## cuprous oxide in Cmcm
WC results
remark: doubtful: it includes the strain energy of another functional's geometry
total energy with respect to the Pn$\bar{3}$m structure: 95.95 meV/atom